Calculations on HfS3Se3TiZr (space group R3, rhombohedral) with rev-vdW-DF2 yield an E_form of -1.45 eV per atom.
With PBEsol, we obtain for InPd2Sb (001) (space group P2_1/c, monoclinic) (slab thickness = 12.3 Å) a work function Φ of 4.42 eV.
Calculations on an Ag-for-Rh substitution in Cu2Rh (space group P-3m1, trigonal) (on 1 of 9 sublattice sites) with PET-OMat-S (machine-learned potential) yield an energy of substitution of 0.51 eV.
Calculations on P substituting for C in Ta2CN (space group P-6m2) (1 in 8) with HSE06 yield a DOS near EF (about ±0.4 eV) of 0.395 states/eV per atom.
Calculations on InRh2Y3 (110) (space group P4/mmm, tetragonal) (slab thickness = 7.2 Å) with HSE06 (remark: doubtful: it includes the strain energy of another functional's geometry) yield an E_surf of 1.18 J m-2.
Calculations on NiO2 (space group R-3m) with HSE06+D3 yield a calculated minimum direct band gap of 2.931 eV.
With r2SCAN, we obtain for As2MgO6 (11-20) (space group P-31m, trigonal) (slab thickness = 4.8 Å) a calculated band gap of 2.61 eV.
With mBEEF, we obtain for the (110) surface of Hf4CoAg (space group P4/mmm) (8.9 Å film) a calculated band gap of 0.00 eV.